First-principles data

Crystal & Space group & Case & Functional & Remark & Result \\
\hline
cubic AuCa2Sb & Fm-3m, no. 225 & C replacing Sb (C_Sb) & r2SCAN+rVV10 with HSE06 band edges & - & (0/-1) level relative to the valence band maximum 0.00 eV; (0/-1) level's depth below the conduction band minimum 0.36 eV \\
orthorhombic HoMnSi & Pnma, no. 62 & (101) surface, HoSi-terminated, with Ho beneath & DFT-r2SCAN & - & direction-averaged surface stress (tensile positive) 0.8 N/m \\
orthorhombic BaO3Ti & C222_1, no. 20 & Al replacing Ti (Al_Ti), site 4a at 0.03 0 0 & DFT-HSE06 & - & (+1/-1) level relative to the valence band maximum 0.68 eV; (+1/-1) level's depth below the conduction band minimum 2.92 eV \\
trigonal Ac2Br2Ge & P-3m1, no. 164 & - & r2SCAN+rVV10 & - & out-of-plane distance between a layer's outermost nuclei 7.12 Å; center-to-center distance between adjacent layers in the bulk 9.73 Å; shortest interlayer contact 3.81 Å \\
La6OsI10 & P-1 & (001) surface, ending in I over I and I, from the bulk band edges & DFT-HSE06 & - & electron affinity χ 3.57 eV \\
zinc-blende BN & - & migration of the As interstitial, net charge +5 & RPA+ on HSE06's orbitals & In r2SCAN a form with the displaced host atom further from the guest, or the host further rearranged, lies up to 1.0 eV below the lowest compact form; this method missed its lab check & migration energy for three-dimensional diffusion 7.49 eV \\
tetragonal Ga4PdSr2Zn3 & P-4m2, no. 115 & (100) surface, SrZn2Ga2-terminated, with SrPdZnGa2 beneath & DFT-r2SCAN & - & vacuum work function 3.75 eV \\
tetragonal B2GeMn5 & I4/mcm, no. 140 & (001) surface, terminated by half a plane of Ge, with 2 Mn beneath & DFT-r2SCAN & - & vacuum work function 4.60 eV \\
monoclinic FO6STc & P2_1/c, no. 14 & - & r2SCAN+rVV10 & - & distance to the convex hull 0.0 meV/atom; energy of cohesion 4.53 eV per atom; ρ 3.44 g/cm3 \\
titanite-type CaSi2O5 & C2/c & (10-1) surface, ending in half a plane of SiO2 over O & DFT-r2SCAN & - & offset of the empty surface band minimum below the bulk CBM 0.64 eV; direction-averaged surface stress (tensile positive) 0.0 N/m \\
monoclinic CuIrO6Sr3 & C2/c, no. 15 & (11-1) surface, Sr-terminated, with Sr and 2 O beneath & DFT-r2SCAN & - & Sr surface-atom displacement along the outward normal, referenced to the slab center -0.25 Å \\
monoclinic AgO2Pt & P2/m, no. 10 & Cl replacing O (Cl_O), site 2n at 0.41 0.5 0.77 & r2SCAN with HSE06 band edges & - & (+1/0) level relative to the valence band maximum 1.61 eV; (+1/0) level's depth below the conduction band minimum 0.04 eV \\
Sr3ZnPtO6 & R-3c & Zn vacancy & DFT-HSE06 & further charges may be stable & (0/-1) level relative to the valence band maximum 0.57 eV; (0/-1) level's depth below the conduction band minimum 3.83 eV; (-1/-2) level relative to the valence band maximum 1.04 eV; (-1/-2) level's depth below the conduction band minimum 3.35 eV \\
rhombohedral B6Ba2CaO12 & R-3, no. 148 & neutral Ba vacancy (V_Ba), Ba-rich & DFT-r2SCAN & - & formation energy 11.79 eV \\
zircon-type O4ScV & I4_1/amd, no. 141 & vanadium-on-Sc antisite & DD-RSH-CAM & further charges may be stable & ZPL position for electron capture by a center of charge +1 3.74 eV; reorganisation energy λ for electron capture by a centre of charge +1 1.07 eV; average vibrational quantum for electron capture by a centre of charge +1 97 meV; classical electron capture barrier for charge state +1 1.66 eV; peak photon energy emitted if electron capture by the +1 charge state is radiative 2.67 eV; full width at half maximum of the emission band at 300 K for electron capture at charge +1 0.78 eV \\
orthorhombic BaGeNi2 & Pmmn, no. 59 & (010) surface, Ni-terminated, with BaGe beneath & DFT-r2SCAN & - & vacuum work function 3.24 eV \\
trigonal Hf2N2S & P-3m1, no. 164 & Si replacing N (Si_N) & r2SCAN with HSE06 band edges & further charges may be stable & number of unpaired electrons per defect of charge +3 0.00; number of unpaired electrons per defect of charge +2 1; number of unpaired electrons per defect of charge +1 0.00; number of unpaired electrons per defect of charge 0 1; number of unpaired electrons per defect of charge -1 0.00 \\
As2O5 & P212121 & Si on As's site, site 4a at 0.12 0.03 0.28 & r2SCAN with HSE06 band edges & further charges may be stable & full width at half maximum of the emission band at 300 K for electron capture at charge 0 0.75 eV \\
NiCr3(SO4)6 & R3 & (10-11) surface, ending in O (out of SO) over Ni, S (out of SO) and 2 O & DFT-r2SCAN & - & vacuum work function 5.41 eV \\
monoclinic AgAuCl4 & C2/c, no. 15 & (100) surface, Cl-terminated, with Cl and AgAu beneath, from the bulk band edges & r2SCAN+rVV10 & - & electron affinity χ 6.22 eV \\
zinc-blende AsGa & - & migration of the Al interstitial, triply positive & DFT-HSE06 & - & migration energy for three-dimensional diffusion 0.96 eV \\
tetragonal EuIO & P4/nmm, no. 129 & - & r2SCAN+rVV10 & - & formation enthalpy -2.54 eV per atom \\
hexagonal In2P2Sr & P6_3/mmc, no. 194 & - & r2SCAN+rVV10 with HSE06 band edges & - & p-type doping limit above the VBM -1.13 eV; n-type Fermi-level limit below the conduction band edge -0.14 eV \\
tetragonal Ag2BeSe4Sn & I-4, no. 82 & F replacing Se (F_Se), in the growth that favours it most & r2SCAN+rVV10 with HSE06 band edges & - & energy of defect formation with the Fermi level at the gap centre 1.92 eV \\
cubic HfIrMgRh & F-43m, no. 216 & (110) surface, HfIrMgRh-terminated, with HfIrMgRh beneath & DFT-r2SCAN & - & specific surface energy 2.12 J m⁻² \\
monoclinic O4WZn2 & C2/c, no. 15 & - & DFT-r2SCAN & - & average volume per atom 13.4 Å³ per atom \\
Y11Ni4In9 & Cmmm & (110) surface, ending in half a plane of Y over YIn & DFT-r2SCAN & - & vacuum work function 3.35 eV \\
orthorhombic B2BaSe6 & Cmce, no. 64 & O replacing Se (O_Se), site 8f at 0 0.1 0.36, in the growth that favours it most & r2SCAN with HSE06 band edges & further charges may be stable & defect formation energy at the valence band maximum (q = 0) 0.88 eV \\
monoclinic C8H12Cu2O8P2 & P2_1/c, no. 14 & (011) surface, terminated by half a plane of H, with 3 H beneath & r2SCAN+rVV10 & - & magnetization integrated within the sphere around each topmost Cu atom 0.60 Bohr magnetons \\
tetragonal Cr3GeN & P-42_1m, no. 113 & (110) surface, Cr2Ge2-terminated, with Cr beneath and, on the other side, Cr-terminated, with Cr2N2 beneath & DFT-r2SCAN & - & mean surface excess energy per unit area 1.38 J m⁻²; half the trace of the mean surface stress tensor (tensile positive) 2.4 N/m \\
monoclinic La2O6PdZn & P2_1/c, no. 14 & N replacing O (N_O), site 4e at 0.26 0.71 0.04 & DFT-HSE06 & - & (+1/0) level relative to the valence band maximum 1.03 eV; (+1/0) level's depth below the conduction band minimum 1.91 eV; (0/-1) level relative to the valence band maximum 1.88 eV; (0/-1) level's depth below the conduction band minimum 1.05 eV \\
orthorhombic CoPZr & Pnma, no. 62 & (100) surface, P-terminated, with Co beneath & DFT-r2SCAN & - & direction-averaged surface stress (tensile positive) 1.0 N/m \\